Simulation summary

SiF3(ads) → SiF2(ads) + F(ads) on the Mo(110) surface by RPBE//rev-vdW-DF2 → reaction barrier measured from the adsorbed reactant 0.66 eV
CH2CO(ads) → CH2C(ads) + O(ads) on the Ru(10-15) surface by RPBE//rev-vdW-DF2 → reaction barrier measured from the adsorbed reactant 0.45 eV, saddle-point energy with respect to the gaseous reactant -0.82 eV